First-principles data

[r2SCAN meta-GGA] a-InGaZnO4, Zn atom (bonded to 4 O at 1.91 to 2.03 Å), defect-free, melt-quenched sample 3 (remark: such values missed their lab check; a learned potential made the glass): ⁶⁷Zn quadrupole coupling C_Q (eQV_zz/h) = 17.1 MHz, EFG asymmetry parameter η = 0.76
[r2SCAN+rVV10] hydroxylated α-cristobalite SiO2(101) (single silanols, 4.9 OH/nm²), reaction O-GaMe2* + H → O-GaMe(CH2)* + H2 (hydrogen abstraction by a radical; following O-H* + GaMe3 → O-GaMe2* + CH4; the grafted Ga is bonded to one O and one OH of the surface), A_cell = 1.63 nm² (remark: not checked against measurements): energy barrier relative to the adsorbed reactants = 0.22 eV, transition-state energy relative to the separated reactants = 0.20 eV, reverse barrier (from an intermediate) = 0.43 eV, overall energy barrier including desorption (largest rise from any state to a subsequent one) = 0.22 eV